Ir6MoTa5 (Cm, no. 8), two dopants in close proximity by DFT (r2SCAN) -> average DOS within approximately ±0.4 eV of the Fermi level 0.680 states/eV per atom
InRh4Ca2Sb3 (C222, no. 21), point defect Pb_{Sb} (4-fold site), 1 out of 9 by HSE12s -> average DOS within approximately ±0.4 eV of the Fermi level 0.470 states/eV per atom